Simulation summary

[r2SCAN ΔSCF on r2SCAN+rVV10 geometries] amorphous HfO2 with 6.7 OH per nm², O atom (in Cl2HHfO; bonded to H and Hf, and to Hf of the surface; accepting an H bond from O) of the adsorbed product of the step O-HfCl3* + H2O → O-HfCl2(OH)* + HCl (earlier: HfCl4 binds at O-H and loses Cl as HCl), coverage 0.84 per nm² (remark: not checked against measurements; one small patch, and a learned potential made the glass; the product may have lower forms): O 1s BE shift from O with 2 bonded H neighbors in H2O vapor = -3.42 eV, initial-state O 1s chemical shift referenced to O bonded to 2 H atoms in the free H2O molecule = -0.12 eV, O 1s BE shift due to final-state effects, referenced to O with 2 bonded H neighbors in H2O vapor = -3.30 eV
[r2SCAN+rVV10//rev-vdW-DF2] Al(N(CH3)2)(acac) adsorbed on Al/Ni-terminated NiAl(110), acac: acetylacetonate (remark: the same calculation in rev-vdW-DF2 missed its lab check): reaction energy of formation from solid aluminum and the gases CH4, H2O, NH3 and H2 = 3.77 eV
[ωB97X-D3(BJ)] gaseous ScCl2(NHMe)⁻, doublet, anion of: dichloro(methylamido)scandium: stockholder (Hirshfeld) charge on Sc = 0.20 e, per-atom Cl Hirshfeld charge = -0.41 e, Hirshfeld charge on the methylamido ligand = -0.37 e, Hirshfeld spin population on the Sc atom = 0.93, Hirshfeld spin population on each Cl atom = 0.02, Hirshfeld spin population on the methylamido ligand = 0.03
[HSE06 hybrid DFT] a Si dangling bond (backed by three Si) with added Cl near the interface of Al2O3 on Si(001), 0.9 Å into the Si from interface 1, the upper (001) face of Si against Al2O3 (remark: one site in one model; one charge is only metastable; a lower structure may be missing; the passivant also bonds to other atoms; this method missed its lab check): (0/-1) charge transition level above the Si VBM = 1.48 eV
[PBEsol on HSE06 geometries] 3C-silicon carbide, point defect B_Si, 3C polytype, charge 0, spin 1/2, about C3v symmetry, nucleus: Si with 4 C at 1.89 Å, 3.47 Å from the atom with the most spin, mean of 3 alike: net unpaired spin inside the atomic Voronoi polyhedron = 0.000 electrons
[transition-state theory on rev-vdW-DF2//r2SCAN+rVV10 (no better than guessing on published processes)] native copper oxide, modeled as Cu2O(100) with 5.6 bridging OH groups per nm², versus amorphous SiO2 with 4.1 OH groups per nm², initial uptake of (cyclopentadienyl)tris(dimethylamido)hafnium with no inhibitor, P_prec = 10 Pa (remark: this method missed its lab check on sticking probabilities; first steps on ideal surfaces, not a film's selectivity; one patch of a glass that a learned potential made; the slab has a lower form; this approach missed its lab check on selectivity): log₁₀(r(oxidised Cu)/r(SiO2)), T = 150 °C = -0.2, log₁₀(r(oxidised Cu)/r(SiO2)), T = 250 °C = -1.4, log₁₀(r(oxidised Cu)/r(SiO2)), T = 350 °C = -2.4
[r2SCAN+rVV10] clean monoclinic ZrO2(-111) surface, etch step *Zr + *OH + HCl(g) → *Zr-Cl + H2O(g) (HCl turning OH into H2O; once the site has reacted with 1 HCl), surface area of 1.33 nm² per cell (remark: not checked against measurements): reactant adsorption energy before reaction (negative means binding) = -0.49 eV, reaction energy before product desorption, relative to the separated reactants = -0.96 eV
[LDA on r2SCAN+rVV10 geometries] ferroelectric Pca2_1 Hf0.5Zr0.5O2(111) film sandwiched between Ru(0001) electrodes under short-circuit conditions, film thickness 6 cation planes, ordered cation arrangement, misfit strain taken up by hcp Ru, sharp interfaces, no domain walls, P measured from cubic fluorite, O-rich upper interface (+1/4 per outermost cation), P toward the lower interface (remark: the same calculation in HSE06 missed its lab check): φ_Bn at the interface where P points from the electrode into the film = 1.59 eV, electron barrier height for polarization directed toward the interface = 1.71 eV, p-type SBH (polarization away from the interface) = 2.37 eV, hole barrier height for polarization directed toward the interface = 2.25 eV
[DFT (PBEsol)] rock-salt ZrN [Fm-3m], S on N's site next to a vacancy of N, in the lowest form on its migration path (remark: a rival form or path lies close; not checked against measurements): lowest eigenvalue of the elastic dipole tensor (positive for lattice expansion) = 17.4 eV, second-largest principal component of the elastic dipole tensor (positive if the defect expands the lattice) = 18.2 eV, largest eigenvalue of the defect force-dipole tensor (positive when the defect expands the lattice) = 19.4 eV
[PBEsol on rescaled r2SCAN geometries] AlIr [Pm-3m], free-standing (110) slab, 1.06 nm thick,, thickness: 5 atomic layers, top-side adsorbate: ordered H at 7.9 atoms/nm², temperature: 300 K, transport direction: [1-10] (remark: not checked against measurements): width-normalised Sharvin conductance G_Sh/W = 5.80 G₀/nm, ballistic conductance per unit cross-sectional area = 0.425 ×10¹⁵ S/m², area-normalized ballistic conductance relative to bulk = 1.32, relative conductivity σ/σ_bulk (constant-τ approximation, same τ for both) = 1.34, G_bal/G_bal,clean along the same crystal direction = 0.776
[r2SCAN+rVV10] Sb adatom on a free-standing 1T-HfSe2 monolayer containing a single top-layer Se vacancy, adsorption geometry, approach from the underside: atoms-in-molecules (AIM) charge on Sb = 0.21 e, m_Hirshfeld(Sb) = 0.79 μ_B, net spin magnetization = 1 μ_B, minimum Sb–Se distance = 2.55 Å, minimum Sb–Hf distance = 3.01 Å
[r2SCAN+rVV10//rev-vdW-DF2] SiF2CH3 adspecies on the Si-terminated (011) surface of IrSi (cell axes b < a < c) (remark: the same calculation in rev-vdW-DF2 missed its lab check; some starts fell apart, so it may be short-lived): formation energy with CH4(g), SiH4(g), HF(g) and H2(g) as reference species = -4.03 eV
[rev-vdW-DF2] adsorbed MoO(HCl)(NH2)Cl on β-phase Mo2N(001) with a mixed Mo–N termination (remark: some starts fell apart, so it may be short-lived): net adsorbate charge (Bader partitioning of the electron density) = -0.86 e, ΔΦ upon adsorption (1 adsorbate per 1.08 nm²) = -0.40 eV, highest harmonic wavenumber of the adsorbate = 3423 cm⁻¹
[CCSD(T)//PBE0-D3(BJ)] gas-phase reaction WF5(OEt) → WF5 + OEt (remark: not checked against measurements): DH_298 (bond dissociation enthalpy) = 395.5 kJ mol⁻¹
[ωB97M-V//PBE0-D3(BJ)] the gas-phase reaction ZnMeI → ZnMe + I: DH_298 (bond dissociation enthalpy) = 327.3 kJ mol⁻¹, reaction Gibbs energy, Δ_rG, at T = 298 K and p = 1 bar = 290 kJ mol⁻¹, reaction Gibbs energy, Δ_rG, at T = 500 K and p = 1 bar = 263 kJ mol⁻¹, reaction Gibbs energy, Δ_rG, at T = 700 K and p = 1 bar = 237 kJ mol⁻¹
[r2SCAN meta-GGA] amorphous In2O3, O atom (bonded to 4 In; 2.75 Å from the defect) at interstitial H (charge -1; as H on metal; nearest metals In at 1.8 Å, In at 2.3 Å, In at 2.5 Å, In at 2.5 Å and In at 3.2 Å) (remark: not checked against measurements; a learned potential made the glass; usually not the lowest form at this charge; without the cell's charged background, about 0.2 eV higher per unit of positive charge; with the core hole its sign may differ): initial-state O 1s core-level binding energy shift relative to the O average in the defect-free film = -0.56 eV, O 1s BE shift (initial state only, same atom, defective minus pristine) = 0.17 eV
[scalar-relativistic MP2] isolated neutral N–Na diatomic system, vs. E_cm, classical scattering on the repulsive part of V(r), lowest state found (remark: not checked against measurements): diffusion cross section at 100 eV = 1.60 Å², diffusion cross section at 300 eV = 0.829 Å², diffusion cross section at 1000 eV = 0.350 Å², diffusion cross section at 3000 eV = 0.123 Å²
[DFT-LDA] rutile TiO2 with 2 Gd for Ti and 1 O vacancy in 16 formula units, lowest arrangement found, stress-free, space group P1, the ideal rutile cell's axes a ≤ b (remark: not checked against measurements; the rutile cell is partly reconstructed; the rutile cell can't hold a distortion that may lower it): a-axis length = 4.590 Å, cell length b = 4.616 Å, cell length c = 3.023 Å, volume per formula unit = 31.98 Å³, maximum absolute deviation of the lattice angles α, β, γ from 90° = 3.0 degrees
[ωB97M-V//ωB97X-D3(BJ)] the gas-phase dissociation AlMe(AsH3)⁺ → Al(AsH3) + CH3⁺ (remark: not checked against measurements): dissociation energy at 0 K = 5.92 eV
[HSE06 on r2SCAN geometries] amorphous phase of In-Ga-Zn-O with 1:3:2 cation stoichiometry, Ga atom (bonded to 4 O; 2.95 Å from the defect) at interstitial H (charge +1; as a hydroxyl; nearest metals Ga at 2.4 Å, Zn at 2.5 Å, Zn at 2.8 Å, Zn at 2.9 Å and Zn at 2.9 Å) (remark: such values missed their lab check; a learned potential made the glass): gallium-71 quadrupolar coupling C_Q = 26.8 MHz
[scalar-relativistic r2SCAN] isolated neutral Li–Ba diatomic system, for the lowest-energy unrestricted determinant found: net number of unpaired electrons at 2.4 Å = 3
[r2SCAN+rVV10] adsorbed NH3 on bare Co(0001), molecular adsorption, coverage 1.19 nm⁻²: Bader net charge on the adsorbed molecule or its fragments = 0.10 e, adsorbate-induced work-function shift, Δφ = -1.10 eV, unsigned net spin moment of the adsorbate by Hirshfeld population analysis = 0.03 μ_B
[binary-encounter-Bethe (BEB) theory on Hartree-Fock orbitals with an ωB97M-V threshold] gaseous BEt, name: ethylboron (remark: not checked against measurements): total cross section for ionization by electron impact at 70 eV = 7.70 Å², total cross section for ionization by electron impact at 100 eV = 7.38 Å², total cross section for ionization by electron impact at 200 eV = 5.72 Å², total cross section for ionization by electron impact at 500 eV = 3.29 Å², total cross section for ionization by electron impact at 1000 eV = 1.98 Å²
[DFT-LDA] Y-substituted wurtzite AlN (8.33% cation-site substitution), film orientation (0001), +1% biaxial strain, single quasi-random Al44Y4N48 supercell, mono-domain (remark: not checked against measurements): C11 = 336 GPa, C12 = 134 GPa, C13 = 118 GPa, C33 = 291 GPa, C44 = 109 GPa